Calculated properties

At the r2SCAN+rVV10 level, CrSbF6 [R-3] shows a hole conductivity effective mass (directional harmonic mean) of 3.056 m_0 and a maximum local spin moment of 2.551 μB.
At the TASK level, NaLiSe [F-43m] (remark: doubtful) shows a hole conductivity effective mass (directional harmonic mean) of 0.992 m_0.
At the rev-vdW-DF2 level, Cd5ZnSe2S2Te2 [Cm] shows a hole conductivity effective mass (directional harmonic mean) of 0.159 m_0 and an excess enthalpy over a mechanical mixture of Cm Cd5ZnSe4Te2 and Cm Cd5ZnS4Te2 of -1.010 meV per atom.
According to GGA-PBEsol, Cs2CaBrClI2 [Immm] (remark: doubtful) has a hole conductivity effective mass (directional harmonic mean) of 1.271 m_0.
At the r2SCAN meta-GGA level, K2YCoO4 [Pm] (remark: doubtful) shows a hole conductivity effective mass (directional harmonic mean) of 4.609 m_0.
At the DFT-LDA level, BaSrCa2Zn2Te6 [Amm2] shows a hole conductivity effective mass (directional harmonic mean) of 0.295 m_0.
According to vdW-DF-cx, HfSnPtSe5S [P1] (remark: doubtful) has a hole conductivity effective mass (directional harmonic mean) of 0.871 m_0.
According to r2SCAN meta-GGA, Rb2KCl3 [P-3m1] has a hole conductivity effective mass (directional harmonic mean) of 1.827 m_0.
At the r2SCAN+D3(BJ)-ATM level, LiCuGa2Se2S2 [C2] shows a hole conductivity effective mass (directional harmonic mean) of 0.605 m_0 and an excess enthalpy over a mechanical mixture of I-42m LiCuGa2Se4 and I-42m LiCuGa2S4 of 2.355 meV per atom.
According to r2SCAN+rVV10, Ga2Si2O7 [Fd-3m] has a hole conductivity effective mass (directional harmonic mean) of 1.488 m_0.
According to TASK, ScInN2 [Pmn21] (remark: doubtful) has a hole conductivity effective mass (directional harmonic mean) of 1.072 m_0.
According to GGA-PBEsol, Rb2AuF5 [P4/mmm] (remark: doubtful) has a hole conductivity effective mass (directional harmonic mean) of 1.085 m_0.
According to r2SCAN meta-GGA, Lu2InF7 [Cmmm] has a hole conductivity effective mass (directional harmonic mean) of 3.729 m_0 and a highest Γ-point phonon frequency of the simulation cell of 525.7 cm⁻¹.
At the HSE06 hybrid DFT level, Na2MgH4 [I4/mmm] (remark: doubtful) shows a hole conductivity effective mass (directional harmonic mean) of 0.953 m_0.
At the r2SCAN+rVV10 level, Zr2PtS3Se3 [P3m1] shows a hole conductivity effective mass (directional harmonic mean) of 0.970 m_0.
At the revTPSS level, SnGe3Se3Te [Pm] shows a hole conductivity effective mass (directional harmonic mean) of 0.378 m_0.
At the rVV10 level, Sc2AsPS8 [P1] shows a hole conductivity effective mass (directional harmonic mean) of 1.361 m_0, a VRH shear modulus G of 14.34 GPa, a Hill Young's modulus EH of 36.16 GPa, a highest Γ-point phonon frequency of the simulation cell of 552.8 cm⁻¹, an excess enthalpy over a mechanical mixture of P-1 ScPS4 and P-1 ScAsS4 of 2.655 meV per atom and a polycrystalline Poisson's ratio ν (Hill average) of 0.261.
According to LDA (VWN), Fr2TlGaCl6 [Fm-3m] has a hole conductivity effective mass (directional harmonic mean) of 0.754 m_0.
According to GGA-PBEsol, SrSnS3 [R-3c] has a hole conductivity effective mass (directional harmonic mean) of 0.438 m_0.
At the mTASK level, K2Be2PAs [P-6m2] shows a hole conductivity effective mass (directional harmonic mean) of 0.364 m_0.
According to r2SCAN+D3(BJ), ScSiSe3 [R-3] (remark: doubtful: two programs disagree under rVV10) has a hole conductivity effective mass (directional harmonic mean) of 2.196 m_0.
According to HSE06 hybrid DFT, SrAlGaSe4 [Ama2] (remark: doubtful) has a hole conductivity effective mass (directional harmonic mean) of 0.675 m_0.
At the r2SCAN meta-GGA level, Ra2Be4As3P [Amm2] shows a hole conductivity effective mass (directional harmonic mean) of 0.230 m_0, a highest Γ-point phonon frequency of the simulation cell of 531.3 cm⁻¹ and an excess enthalpy over a mechanical mixture of I4/mmm RaBe2P2 and I4/mmm RaBe2As2 of 1.724 meV per atom.
At the GGA-PBEsol level, Pb3ZnSTe3 [R3m] shows a hole conductivity effective mass (directional harmonic mean) of 0.411 m_0, a C11 of 39.11 GPa, a C12 of 20.59 GPa, a C13 of 21.41 GPa and a C33 of 65.31 GPa.
At the HSE06 hybrid DFT level, Mg4ZnCdO6 [C2/m] shows a hole conductivity effective mass (directional harmonic mean) of 1.355 m_0, a highest Γ-point phonon frequency of the simulation cell of 586.7 cm⁻¹ and an excess enthalpy over a mechanical mixture of Immm Mg2CdO3 and Immm Mg2ZnO3 of 8.659 meV per atom.
At the r2SCAN meta-GGA level, ScGaAl3As5 [Imm2] shows a hole conductivity effective mass (directional harmonic mean) of 0.497 m_0.
At the DFT-LDA level, VSi2I6 [C2/m] shows a hole conductivity effective mass (directional harmonic mean) of 1.309 m_0 and a maximum local spin moment of 3.085 μB.
At the r2SCAN meta-GGA level, Pb4SeS2Te [Pmmm] (remark: doubtful) shows a hole conductivity effective mass (directional harmonic mean) of 0.117 m_0.
At the r2SCAN meta-GGA level, LiAgIn2Se3Te [P1] shows a hole conductivity effective mass (directional harmonic mean) of 0.376 m_0.
At the GGA-PBEsol level, Cs3RbAg2P2 [Pm] shows a hole conductivity effective mass (directional harmonic mean) of 1.151 m_0, a VRH shear modulus G of 8.02 GPa, a Hill Young's modulus EH of 21.28 GPa, a polycrystalline Poisson's ratio ν (Hill average) of 0.327 and a vL (polycrystal) of 2.530 km/s.
According to r2SCAN+D3(BJ), TeAsCl [P63mc] has a hole conductivity effective mass (directional harmonic mean) of 0.753 m_0.
At the r2SCAN+SOC level, YGaN2 [R3m] (remark: doubtful) shows a hole conductivity effective mass (directional harmonic mean) of 1.774 m_0.